Computed values

Ag₃HBr₂ [P3̄m1, trigonal] was studied in SevenNet-0 (machine-learned potential) (remark: without LO-TO splitting), where its top optical phonon equals 369 cm-1.
TiNbRu₂ intermetallic [Fm3̄m, cubic] (P = 15 GPa) was studied in DFT (PBE) (remark: without LO-TO splitting), where its top optical phonon equals 234 cm-1.
Within PET-OMat-S (machine-learned potential), cadmium copper sulfide (CdCuS₂) [R3m, rhombohedral] (remark: without LO-TO splitting) is found to have a top optical phonon of 297 cm-1.
Within CHGNet 0.3.0 (machine-learned potential), tin tungsten oxide (SnW₂O₈) [Cmmm, orthorhombic] (remark: without LO-TO splitting) is found to have a top optical phonon of 839 cm-1.
β-NiAl (+1.6% (111) biaxial strain, out-of-plane dimension fixed) was studied in DFT (PBEsol) (remark: without LO-TO splitting), where its top optical phonon equals 299 cm-1.
rock-salt TiN [Fm-3m] (+0.5% uniaxial strain along [001]) was studied in DFT (r2SCAN) (remark: without LO-TO splitting), where its top optical phonon equals 522 cm-1.
AlNbO4 [Cmmm] (+1.6% biaxial strain in the (010) plane) was studied in DFT (PBE) (remark: without LO-TO splitting), where its top optical phonon equals 769 cm-1.
indium gallium aluminum selenide (In₂GaAlSe₆) [Cm, monoclinic] was studied in MACE-MPA-0 (machine-learned potential) (remark: without LO-TO splitting), where its top optical phonon equals 250 cm-1.
Within PW91, indium scandium selenide (InScSe₃) [P6₃/mmc, hexagonal] (remark: without LO-TO splitting) is found to have a top optical phonon of 295 cm-1.
lithium silver germanide (LiAg₂Ge) [Fm3̄m, cubic] was studied in DFT (r2SCAN) (remark: without LO-TO splitting), where its top optical phonon equals 310 cm-1.
Within PET-MAD-S 1.6+D3(BJ) (machine-learned potential), Sb2Se2Te [R3m] (+1.5% biaxial strain in the (0001) plane) (remark: without LO-TO splitting) is found to have a top optical phonon of 188 cm-1.
Within DFT (PBEsol), NaLiAl2O4 [C2/m] (+3.6% shear strain between [001] and [010]) (remark: without LO-TO splitting) is found to have a top optical phonon of 691 cm-1.